When a W interstitial in cubic GaAs (neutral charge state, defect density 1×10²⁰ cm⁻³) is calculated with PBEsol (partly with r2SCAN force constants) + T-matrix and Boltzmann transport (remark: the same calculation in r2SCAN missed its lab check; from a small supercell, whose images affect the defect strongly; the force constants are rough), the average phonon-defect scattering rate at 0.5 THz is 0.20 ns⁻¹, the average phonon-defect scattering rate at 1 THz is 6.6 ns⁻¹, the average phonon-defect scattering rate at 1.5 THz is 250 ns⁻¹, the average phonon-defect scattering rate at 2 THz is 120 ns⁻¹, the average phonon-defect scattering rate at 3 THz is 120 ns⁻¹ and the average phonon-defect scattering rate at 4 THz is 31 ns⁻¹. When a N interstitial in cubic diamond (C) (net charge +1 per defect, number density 1 x 10^20/cm^3, scattering by free charge carriers excluded) is calculated with HSE06 (partly with r2SCAN force constants) + T-matrix and Boltzmann transport (remark: the same calculation in r2SCAN missed its lab check on dopants that give free carriers; from a small supercell, whose images affect the defect strongly), the average phonon-defect scattering rate at 4 THz is 1.8 ns⁻¹, the average phonon-defect scattering rate at 6 THz is 14 ns⁻¹, the average phonon-defect scattering rate at 8 THz is 180 ns⁻¹, the average phonon-defect scattering rate at 12 THz is 270 ns⁻¹, the average phonon-defect scattering rate at 16 THz is 160 ns⁻¹ and the average phonon-defect scattering rate at 24 THz is 110 ns⁻¹.